Computed values

- FePt$_{5}$ (space group C2/m, #12), Pt-site Co (site 2 of 3), 1 out of 40: DFT (r2SCAN) (remark: doubtful: the cells may be in different spin or electronic states, so their differences needn't come from the stated change) mean distance from the doped site to its 12 nearest neighbours 2.741 Å, change in volume per atom -0.384 %
- Ag3Cu (space group P-6m2), Ni substituting for Cu, 1 in 9: DFT (r2SCAN) mean distance from the doped site to its 12 nearest neighbours 2.725 Å, change in volume per atom -0.238 %
- Ag$_{12}$Ga$_{3}$Sn (space group P4/mmm, #123), Ga-site Li (site 2 of 2), 1 out of 6: DFT (r2SCAN) mean distance from the doped site to its 12 nearest neighbours 2.888 Å, change in volume per atom -0.218 %
- KCdN3O6 (space group R3), Mg substituting for K, 1 in 4: DFT (r2SCAN) mean distance from the doped site to its 12 nearest neighbours 2.531 Å, change in volume per atom -0.034 %
- Rb2VCl4Br2 (space group I4/mmm), Sr substituting for Rb, 1 in 8: DFT (r2SCAN) (remark: doubtful: the result may have an error that comes from the set-up or the analysis) mean distance from the doped site to its 12 nearest neighbours 3.470 Å
- cubic perovskite SrFeO$_{3}$, Sr-site Hf, 1 out of 7: DFT (r2SCAN) (remark: doubtful: the result may have an error that comes from the set-up or the analysis) mean distance from the doped site to its 12 nearest neighbours 2.527 Å
- Tl2CuNiF6 (space group P4/mmm), Zn substituting for Tl, 1 in 6: DFT (PBEsol) (remark: not the ground state; doubtful: the result may have an error that comes from the set-up or the analysis) mean distance from the doped site to its 12 nearest neighbours 2.634 Å
- LiSr$_{3}$Ru$_{2}$O$_{9}$ (space group P$\bar{3}$, #147), Sr-site Ba (site 1 of 2), 1 out of 9: DFT (r2SCAN) (remark: doubtful: the cell's symmetry or starting geometry may have kept it from a lower structure) mean distance from the doped site to its 12 nearest neighbours 2.802 Å
- La$_{4}$RuSn (space group C2/c, #15), La-site Sr (next to 8 La, 2 Ru and 2 Sn), 1 out of 16: DFT (r2SCAN) mean distance from the doped site to its 12 nearest neighbours 3.714 Å
- PtNiCu$_{2}$ (space group I4/mmm, #139), Ni-site Co, 1 out of 8: DFT (r2SCAN) (remark: doubtful: the cells may be in different spin or electronic states, so their differences needn't come from the stated change) mean distance from the doped site to its 12 nearest neighbours 2.599 Å, change in volume per atom 0.558 %
- RhIn$_{6}$ (space group P4/mmm, #123), In-site Zn (site 1 of 3), 8.33% Zn doping: DFT (r2SCAN) mean distance from the doped site to its 12 nearest neighbours 3.229 Å, change in volume per atom -3.651 %
- cubic BaSnO$_{3}$ (space group Pm$\bar{3}$m, #221), Ba-site W, 1 out of 7: DFT (r2SCAN) (remark: doubtful: the result may have an error that comes from the set-up or the analysis) mean distance from the doped site to its 12 nearest neighbours 2.845 Å
- AgCu$_{15}$Al$_{4}$ (space group P4/mmm, #123), Al-site Ge (site 2 of 2), 25% Ge doping: DFT (r2SCAN) mean distance from the doped site to its 12 nearest neighbours 2.587 Å, change in volume per atom 0.380 %
- keithconnite (Pd$_{20}$Te$_{7}$), Te-site B (12-fold site), 1 out of 7: DFT (r2SCAN) mean distance from the doped site to its 12 nearest neighbours 2.934 Å, change in volume per atom -2.317 %
- MgAu6Ge (space group P4/mmm), Sn substituting for Ge, 1 in 4: DFT (r2SCAN) mean distance from the doped site to its 12 nearest neighbours 2.987 Å, change in volume per atom 0.865 %
- Co$_{5}$Pt$_{3}$Pd$_{2}$ (space group P4/mmm, #123), Co-site Au (next to 4 Co, 4 Pd and 4 Pt), 10% Au doping: DFT (r2SCAN) mean distance from the doped site to its 12 nearest neighbours 2.762 Å, change in volume per atom 2.853 %
- BaTiO$_{3}$ (space group C222$_{1}$, #20), Ba-site Y (site 1 of 2), 1 out of 6: DFT (r2SCAN) (remark: doubtful: the result may have an error that comes from the set-up or the analysis) mean distance from the doped site to its 12 nearest neighbours 2.781 Å
- L12 Au$_{3}$Cu, Au-site Hf, 16.7% Hf doping: DFT (r2SCAN) mean distance from the doped site to its 12 nearest neighbours 2.866 Å
- Ruddlesden–Popper Sr$_{3}$Ti$_{2}$O$_{7}$, Sr-site Mo (12-fold site), 16.7% Mo doping: hybrid DFT (HSE06) (remark: doubtful: the result may have an error that comes from the set-up or the analysis) mean distance from the doped site to its 12 nearest neighbours 2.696 Å
- CsCaAt$_{3}$ (space group P6$_{3}$/mmc, #194), Cs-site Rb, 1 out of 6: DFT (r2SCAN) (remark: doubtful: a reported test of magnetic order or of stability may not show what is said of it) mean distance from the doped site to its 12 nearest neighbours 4.447 Å
- YAuBi$_{2}$ (space group P4/mmm, #123), Bi-site In, 1 out of 16: DFT (r2SCAN) mean distance from the doped site to its 12 nearest neighbours 3.249 Å
- rhombohedral LaAlO$_{3}$ (space group R$\bar{3}$c, #167), La-site Sc, 1 out of 8: hybrid DFT (HSE06) (remark: doubtful: the result may have an error that comes from the set-up or the analysis) mean distance from the doped site to its 12 nearest neighbours 2.616 Å
- double perovskite Ba$_{2}$LuTaO$_{6}$, Ba-site Y, 1 out of 8: DFT (r2SCAN) (remark: doubtful: the result may have an error that comes from the set-up or the analysis) mean distance from the doped site to its 12 nearest neighbours 2.862 Å
- Ba$_{3}$W$_{2}$O$_{9}$ (space group R$\bar{3}$c, #167), Ba-site Ca, 1 out of 6: hybrid DFT (HSE06) (remark: doubtful: the result may have an error that comes from the set-up or the analysis) mean distance from the doped site to its 12 nearest neighbours 2.895 Å
- YSi3 (space group I4/mmm), Mo substituting for Y (site 2 of 2), 25% Mo: DFT (r2SCAN) (remark: doubtful: the result may have an error that comes from the set-up or the analysis) mean distance from the doped site to its 12 nearest neighbours 2.984 Å
- Cr (space group Pm$\bar{3}$n, #223), substitutional Mg impurity (12-fold site), 6.25% Mg doping: DFT (r2SCAN) (remark: doubtful) mean distance from the doped site to its 12 nearest neighbours 2.606 Å
- PdTl$_{2}$F$_{6}$ (space group Fm$\bar{3}$m, #225), Tl-site Ge, 1 out of 8: DFT (PBEsol) (remark: doubtful: the result may have an error that comes from the set-up or the analysis) mean distance from the doped site to its 12 nearest neighbours 2.885 Å